formula	case	theory	remark	electronic energy change of the reaction, ΔE [eV]	reaction Gibbs energy at 200 °C with all gaseous species at partial pressures of 1 bar [eV]	reaction Gibbs energy at 300 °C with all gaseous species at partial pressures of 1 bar [eV]	reaction Gibbs energy at 400 °C with all gaseous species at partial pressures of 1 bar [eV]
reaction Mo(N(CH3)2)4(g) + 2 CH3CH(CH3)OH(g) → Mo(s) + 2 CH3C(CH3)O(g) + 4 HN(CH3)2(g)	-	r²SCAN+rVV10//rev-vdW-DF2	this method missed its lab check, putting depositions too far uphill	-0.07	-2.57	-3.06	-3.55
reaction Ru(Me-amd)2(CO)2(g) + 4 NH3(g) → Ru(s) + 8 HCN(g) + 2 CO(g) + 11 H2(g)	Me-amd: N,N'-dimethylacetamidinate	RPBE//rev-vdW-DF2	this method missed its lab check, putting depositions too far uphill	15.80	2.49	0.33	-1.86